Calculated properties

Q: What does r²SCAN+rVV10 give for MoMn3As3 (space group P4/nmm, #129)?
A: The largest atomic moment is 3.61 μB, the magnetisation is 0.79 T, the size of the spin polarisation at Fermi level is 15 % and the lead of parallel spins over the best other order is 9 meV per magnetic atom.